Computed values

Within r2SCAN, TiNiSi-type LaPtSn is found to have a ħω_p of 2.94 eV, a root-mean-square Fermi velocity of 3.40 ×10⁵ m/s, a λ × ρ_0 of 21.1 ×10⁻¹⁶ Ω m², a minimum unscreened plasma frequency of 2.41 eV, a max. plasma freq. of 3.68 eV and a ρ_0λ along the best axis of 13.2 ×10⁻¹⁶ Ω m².

Ca2Ir2Sn (C2/c) was studied in r2SCAN, where its ħω_p equals 1.92 eV, its root-mean-square Fermi velocity equals 4.16 ×10⁵ m/s, its λ × ρ_0 equals 62.0 ×10⁻¹⁶ Ω m², its minimum unscreened plasma frequency equals 1.23 eV, its max. plasma freq. equals 2.61 eV and its ρ_0λ along the best axis equals 35.5 ×10⁻¹⁶ Ω m².

Ca4RuZn (C2/c) was studied in r2SCAN, where its ħω_p equals 2.59 eV, its root-mean-square Fermi velocity equals 3.27 ×10⁵ m/s, its λ × ρ_0 equals 25.5 ×10⁻¹⁶ Ω m², its minimum unscreened plasma frequency equals 2.40 eV, its max. plasma freq. equals 2.90 eV and its ρ_0λ along the best axis equals 20.6 ×10⁻¹⁶ Ω m².

orthorhombic InPt2RhSn2Y3 (Amm2) was studied in r2SCAN, where its ħω_p equals 3.80 eV, its root-mean-square Fermi velocity equals 5.31 ×10⁵ m/s, its λ × ρ_0 equals 18.7 ×10⁻¹⁶ Ω m², its minimum unscreened plasma frequency equals 2.75 eV, its max. plasma freq. equals 5.05 eV and its ρ_0λ along the best axis equals 10.8 ×10⁻¹⁶ Ω m².

Within r2SCAN, monoclinic Cr2Ni6Pd (C2/m) is found to have a ħω_p of 2.54 eV, a root-mean-square Fermi velocity of 1.62 ×10⁵ m/s, a λ × ρ_0 of 14.3 ×10⁻¹⁶ Ω m², a minimum unscreened plasma frequency of 2.28 eV, a max. plasma freq. of 2.96 eV and a ρ_0λ along the best axis of 11.9 ×10⁻¹⁶ Ω m².

Within r2SCAN, tetragonal AlFe14Si (P4/mmm) is found to have a ħω_p of 4.58 eV, a root-mean-square Fermi velocity of 4.19 ×10⁵ m/s, a λ × ρ_0 of 12.5 ×10⁻¹⁶ Ω m², a minimum unscreened plasma frequency of 4.37 eV, a max. plasma freq. of 4.96 eV and a ρ_0λ along the best axis of 10.5 ×10⁻¹⁶ Ω m².

tetragonal Pt5Ti4Zn (P4/mmm) was studied in r2SCAN, where its ħω_p equals 4.50 eV, its root-mean-square Fermi velocity equals 5.10 ×10⁵ m/s, its λ × ρ_0 equals 13.1 ×10⁻¹⁶ Ω m², its minimum unscreened plasma frequency equals 3.67 eV, its max. plasma freq. equals 4.86 eV and its ρ_0λ along the best axis equals 11.1 ×10⁻¹⁶ Ω m².

Within r2SCAN, tetragonal AsBi3Ni18S16 (I4/mmm) is found to have a ħω_p of 1.74 eV, a root-mean-square Fermi velocity of 2.55 ×10⁵ m/s, a λ × ρ_0 of 46.6 ×10⁻¹⁶ Ω m², a minimum unscreened plasma frequency of 1.46 eV, a max. plasma freq. of 2.19 eV and a ρ_0λ along the best axis of 29.9 ×10⁻¹⁶ Ω m².

Within r2SCAN, tetragonal Co3CuPt12 (P4/mmm) is found to have a ħω_p of 5.28 eV, a root-mean-square Fermi velocity of 4.35 ×10⁵ m/s, a λ × ρ_0 of 8.69 ×10⁻¹⁶ Ω m², a minimum unscreened plasma frequency of 5.19 eV, a max. plasma freq. of 5.33 eV and a ρ_0λ along the best axis of 8.47 ×10⁻¹⁶ Ω m².

tetragonal AlHf5Pb2 (I4/mcm) was studied in r2SCAN, where its ħω_p equals 2.35 eV, its root-mean-square Fermi velocity equals 2.41 ×10⁵ m/s, its λ × ρ_0 equals 23.8 ×10⁻¹⁶ Ω m², its minimum unscreened plasma frequency equals 1.84 eV, its max. plasma freq. equals 3.12 eV and its ρ_0λ along the best axis equals 15.0 ×10⁻¹⁶ Ω m².

Within r2SCAN, Fe2Pd5Cu (I4/mmm) is found to have a ħω_p of 3.07 eV, a root-mean-square Fermi velocity of 3.83 ×10⁵ m/s, a λ × ρ_0 of 23.8 ×10⁻¹⁶ Ω m², a minimum unscreened plasma frequency of 2.38 eV, a max. plasma freq. of 3.36 eV and a ρ_0λ along the best axis of 19.8 ×10⁻¹⁶ Ω m².

cubic AgCuInLa (F-43m) was studied in r2SCAN, where its ħω_p equals 4.23 eV, its root-mean-square Fermi velocity equals 6.47 ×10⁵ m/s and its λ × ρ_0 equals 18.5 ×10⁻¹⁶ Ω m².

rhombohedral Mg4NiPt2 (R-3m) was studied in r2SCAN, where its ħω_p equals 4.88 eV, its root-mean-square Fermi velocity equals 6.52 ×10⁵ m/s, its λ × ρ_0 equals 14.1 ×10⁻¹⁶ Ω m², its minimum unscreened plasma frequency equals 4.38 eV, its max. plasma freq. equals 5.12 eV and its ρ_0λ along the best axis equals 13.0 ×10⁻¹⁶ Ω m².

Within r2SCAN, tetragonal Ga4La2Ni3Pt (P-4m2) is found to have a ħω_p of 3.49 eV, a root-mean-square Fermi velocity of 3.55 ×10⁵ m/s, a λ × ρ_0 of 15.4 ×10⁻¹⁶ Ω m², a minimum unscreened plasma frequency of 2.67 eV, a max. plasma freq. of 3.84 eV and a ρ_0λ along the best axis of 12.8 ×10⁻¹⁶ Ω m².

Within r2SCAN, tetragonal CuGa3Sn4Sr2 (P-4m2) is found to have a ħω_p of 5.04 eV, a root-mean-square Fermi velocity of 9.63 ×10⁵ m/s, a λ × ρ_0 of 20.5 ×10⁻¹⁶ Ω m², a minimum unscreened plasma frequency of 1.73 eV, a max. plasma freq. of 6.05 eV and a ρ_0λ along the best axis of 14.7 ×10⁻¹⁶ Ω m².

Within r2SCAN, orthorhombic Au2In8Rh3 (Cmmm) is found to have a ħω_p of 4.85 eV, a root-mean-square Fermi velocity of 7.20 ×10⁵ m/s, a λ × ρ_0 of 16.3 ×10⁻¹⁶ Ω m², a minimum unscreened plasma frequency of 4.74 eV, a max. plasma freq. of 4.93 eV and a ρ_0λ along the best axis of 15.5 ×10⁻¹⁶ Ω m².

Within r2SCAN, orthorhombic Ba3Pt2Sn3 (Cmcm) is found to have a ħω_p of 2.74 eV, a root-mean-square Fermi velocity of 4.15 ×10⁵ m/s, a λ × ρ_0 of 29.2 ×10⁻¹⁶ Ω m², a minimum unscreened plasma frequency of 1.70 eV, a max. plasma freq. of 3.56 eV and a ρ_0λ along the best axis of 17.2 ×10⁻¹⁶ Ω m².

tetragonal K8Po6Sr (I-42m) was studied in r2SCAN+rVV10, where its ħω_p equals 2.15 eV, its root-mean-square Fermi velocity equals 4.15 ×10⁵ m/s, its λ × ρ_0 equals 120 ×10⁻¹⁶ Ω m², its minimum unscreened plasma frequency equals 0.31 eV, its max. plasma freq. equals 3.71 eV and its ρ_0λ along the best axis equals 50.7 ×10⁻¹⁶ Ω m².

V2Co12P7 (P-6) was studied in r2SCAN, where its ħω_p equals 1.28 eV, its root-mean-square Fermi velocity equals 1.75 ×10⁵ m/s, its λ × ρ_0 equals 58.7 ×10⁻¹⁶ Ω m², its minimum unscreened plasma frequency equals 1.18 eV, its max. plasma freq. equals 1.46 eV and its ρ_0λ along the best axis equals 42.6 ×10⁻¹⁶ Ω m².

ScMgNb (P4/nmm) was studied in r2SCAN, where its ħω_p equals 3.31 eV, its root-mean-square Fermi velocity equals 3.65 ×10⁵ m/s, its λ × ρ_0 equals 18.1 ×10⁻¹⁶ Ω m², its minimum unscreened plasma frequency equals 2.11 eV, its max. plasma freq. equals 3.76 eV and its ρ_0λ along the best axis equals 14.4 ×10⁻¹⁶ Ω m².

Zr3Pd (Pm-3n) was studied in r2SCAN, where its ħω_p equals 4.01 eV, its root-mean-square Fermi velocity equals 3.04 ×10⁵ m/s and its λ × ρ_0 equals 10.3 ×10⁻¹⁶ Ω m².

Within r2SCAN, monoclinic P5SY6 (C2/m) is found to have a ħω_p of 3.43 eV, a root-mean-square Fermi velocity of 7.96 ×10⁵ m/s, a λ × ρ_0 of 33.7 ×10⁻¹⁶ Ω m², a minimum unscreened plasma frequency of 3.36 eV, a max. plasma freq. of 3.53 eV and a ρ_0λ along the best axis of 31.7 ×10⁻¹⁶ Ω m².

Within r2SCAN, cubic AlNb6Ta (Pm-3) is found to have a ħω_p of 3.03 eV, a root-mean-square Fermi velocity of 2.79 ×10⁵ m/s and a λ × ρ_0 of 16.2 ×10⁻¹⁶ Ω m².

Within r2SCAN, monoclinic P2Pd8Te (C2/m) is found to have a ħω_p of 3.40 eV, a root-mean-square Fermi velocity of 4.16 ×10⁵ m/s, a λ × ρ_0 of 19.5 ×10⁻¹⁶ Ω m², a minimum unscreened plasma frequency of 3.00 eV, a max. plasma freq. of 3.74 eV and a ρ_0λ along the best axis of 15.6 ×10⁻¹⁶ Ω m².